DFT results

compound & space group & case & method & calculated largest energy gap near the Fermi level [eV] & calculated highest occupied to lowest unoccupied eigenvalue gap [eV] \\
\hline
Lu2MoO6 & I-42m & Zr substituting for Lu, 1 in 8 & WC & 3.087 & 0.000 \\